DFT results

clean Ti(0001), surface Ti atom (bonded to H and 10 Ti, and to O and C of the adsorbate; 0.1 Å above the adsorbate-free surface's top heavy atom) beside reacted acetylacetone (enol) (split into C5H7O (on Ti), O (on Ti) and H (on Ti)), at a coverage of 0.84/nm²
functional: r2SCAN on r2SCAN+rVV10 geometries
remark: other products may be lower
ground-state QTAIM charge of Ti: 0.77 e
Bader atomic charge q(Ti) in the core-hole final state, hole charge counted: 0.19 e

bare TiN(100), surface Ti atom (bonded to 5 N, and to Al of the adsorbate; 0.1 Å below the adsorbate-free surface's top heavy atom) beside the adsorbed product of the step AlCl3 → AlCl2* + Cl*, coverage 0.86 per nm²
functional: r2SCAN on r2SCAN+rVV10 geometries
remark: the product may have lower forms
ground-state QTAIM charge of Ti: 1.64 e
Bader atomic charge q(Ti) in the core-hole final state, hole charge counted: 1.24 e

added Ti atom in a-LaAlO₃, net charge +1, mean of per-cell minimum-energy sites
functional: r²SCAN
remark: a learned potential made the glass; charge or spin leaves the guest in some cells
Bader partial charge of titanium: 1.27 e
spin moment of the whole cell (N↑ − N↓): 2 μ_B

monoclinic HfO2 (P21/c), Ba on Hf's site next to Ti on Hf's site, charge -2, atom: Ti with 6 O at 1.76 to 2.16 Å, part of the defect
functional: r²SCAN
Ti Bader charge q (ground state): 2.29 e